DFT results

r2SCAN+rVV10 predicts that the (110) facet of CdAs$_{2}$ (I4$_{1}$22) (remark: about 0.7 eV more on a face of like energy) has an electron affinity χ from a semilocal functional of 3.81 eV and a semilocal IP of 4.42 eV.

r2SCAN+rVV10 gives the (100) facet of KNbSBr$_{4}$ (C2) an electron affinity χ from a semilocal functional of 5.32 eV and a semilocal IP of 7.13 eV.

r²SCAN gives the (101) facet of Zn$_{3}$Mo$_{2}$O$_{9}$ (P2$_{1}$/m) (remark: about 1.2 eV more on a face of like energy) an electron affinity χ from a semilocal functional of 3.60 eV and a semilocal IP of 7.16 eV.

r2SCAN+rVV10 predicts that the (110) facet of CaLaAlO$_{4}$ (I4mm) (remark: about 1.4 eV less on a face of like energy) has an electron affinity χ from a semilocal functional of 2.67 eV and a semilocal IP of 6.07 eV.

r2SCAN+rVV10 predicts that the (100) facet of ordered Cd$_{0.5}$Zn$_{0.5}$S (P$\bar{4}$m2) has an electron affinity χ from a semilocal functional of 4.30 eV and a semilocal IP of 6.22 eV.

r2SCAN+rVV10 predicts that the (011) facet of LaY$_{7}$O$_{12}$ (C2/c) has an electron affinity χ from a semilocal functional of 1.46 eV and a semilocal IP of 6.00 eV.

r2SCAN+rVV10 gives the (110) facet of MgIn$_{2}$GeN$_{4}$ (I$\bar{4}$2m) an electron affinity χ from a semilocal functional of 4.36 eV and a semilocal IP of 5.71 eV.

r2SCAN+rVV10 predicts that the (100) surface of InTaF6 (Fm-3m) has an electron affinity χ from a semilocal functional of 3.21 eV and a semilocal IP of 7.10 eV.

r2SCAN+rVV10 gives the (100) facet of PrMnO$_{4}$ (I4$_{1}$/amd) (remark: 4f levels left out) an electron affinity χ from a semilocal functional of 4.65 eV and a semilocal IP of 6.23 eV.

r2SCAN+rVV10 gives the (100) surface of MgSc2Te4 (Fd-3m) (remark: about 0.4 eV less on a face of like energy) an electron affinity χ from a semilocal functional of 4.90 eV and a semilocal IP of 5.65 eV.

r2SCAN+rVV10 gives the (100) facet of MgZn$_{2}$S$_{3}$ (Cmc2$_{1}$) an electron affinity χ from a semilocal functional of 3.34 eV and a semilocal IP of 6.66 eV.

r2SCAN+U+rVV10 predicts that the (101) surface of Al2TeO6 (P42/mnm) (remark: about 1.1 eV more on a face of like energy) has an electron affinity χ from a semilocal functional of 4.28 eV and a semilocal IP of 7.37 eV.

r2SCAN+rVV10 predicts that the (100) facet of Rb$_{2}$V$_{3}$O$_{8}$ (P4bm) (remark: a learned potential puts a cut that couldn't be used 0.17 J/m² lower) has an electron affinity χ from a semilocal functional of 3.43 eV and a semilocal IP of 4.66 eV.

r2SCAN+rVV10 gives the (010) surface of ZrSnTe4 (Cmc21) an electron affinity χ from a semilocal functional of 4.22 eV and a semilocal IP of 4.57 eV.

r2SCAN+rVV10 predicts that the (110) facet of In$_{2}$GeSe (I$\bar{4}$2d) has an electron affinity χ from a semilocal functional of 4.82 eV and a semilocal IP of 5.04 eV.

r²SCAN gives the (10$\bar{1}$0) facet of CaSO$_{4}$ (P6$_{2}$22) an electron affinity χ from a semilocal functional of 1.33 eV and a semilocal IP of 7.87 eV.

r²SCAN predicts that the (011) facet of weberite-type Dy$_{3}$TaO$_{7}$ (C222$_{1}$) (remark: 4f levels left out) has an electron affinity χ from a semilocal functional of 2.50 eV and a semilocal IP of 6.52 eV.

r2SCAN+rVV10 gives the (110) facet of Li$_{2}$PdF$_{6}$ (P4$_{2}$/mnm) (remark: about 1.1 eV less on a face of like energy) an electron affinity χ from a semilocal functional of 7.06 eV and a semilocal IP of 9.56 eV.

r2SCAN+rVV10 predicts that the (100) facet of BaNb$_{2}$O$_{6}$ (Pmma) (remark: from the mean of two faces 1.3 eV apart; about 0.9 eV more on a face of like energy; the crystal distorts in a learned potential) has an electron affinity χ from a semilocal functional of 3.65 eV and a semilocal IP of 6.01 eV.

r2SCAN+rVV10 predicts that the (001) surface of Li2GeF6 (P42/mnm) (remark: about 1.9 eV more on a face of like energy) has an electron affinity χ from a semilocal functional of 1.49 eV and a semilocal IP of 8.75 eV.

r2SCAN+U predicts that the (100) facet of spinel Ni$_{2}$GeO$_{4}$ (remark: about 0.9 eV less on a face of like energy) has an electron affinity χ from a semilocal functional of 4.69 eV and a semilocal IP of 7.51 eV.

r2SCAN+rVV10 gives the (010) facet of SrBiO$_{2}$Cl (Cmcm) an electron affinity χ from a semilocal functional of 2.35 eV and a semilocal IP of 6.19 eV.

r2SCAN+rVV10 predicts that the (101) surface of TlBaVO4 (Pnma) has an electron affinity χ from a semilocal functional of 2.38 eV and a semilocal IP of 6.14 eV.

r2SCAN+rVV10 predicts that the (110) facet of chalcopyrite AgInTe$_{2}$ has an electron affinity χ from a semilocal functional of 4.47 eV and a semilocal IP of 5.15 eV.

r2SCAN+rVV10 gives the (001) surface of CuIn2PSe2 (I-4m2) an electron affinity χ from a semilocal functional of 4.68 eV and a semilocal IP of 4.92 eV.

r2SCAN+rVV10 gives the (010) facet of Cd$_{3}$Te$_{2}$Se (Cc) an electron affinity χ from a semilocal functional of 4.59 eV and a semilocal IP of 5.64 eV.

r2SCAN+rVV10 gives the (010) facet of M'-type GdTaO$_{4}$ an electron affinity χ from a semilocal functional of 3.28 eV and a semilocal IP of 7.78 eV.

r2SCAN+rVV10 predicts that the (100) facet of orthorhombic ZnSiN$_{2}$ has an electron affinity χ from a semilocal functional of 2.58 eV and a semilocal IP of 6.47 eV.

r²SCAN gives the (110) surface of BeAl2SiN4 (I-42m) (remark: from the mean of two faces 1.2 eV apart) an electron affinity χ from a semilocal functional of 2.60 eV and a semilocal IP of 6.65 eV.

r2SCAN+rVV10 gives the (010) surface of CdZn2Te3 (Cc) an electron affinity χ from a semilocal functional of 3.85 eV and a semilocal IP of 5.41 eV.

r2SCAN+rVV10 predicts that the (110) facet of BeTe (F$\bar{4}$3m) has an electron affinity χ from a semilocal functional of 3.13 eV and a semilocal IP of 5.44 eV.

r2SCAN+rVV10 predicts that the (211) facet of pyrochlore La$_{2}$Hf$_{2}$O$_{7}$ (Fd$\bar{3}$m) has an electron affinity χ from a semilocal functional of 0.91 eV and a semilocal IP of 5.66 eV.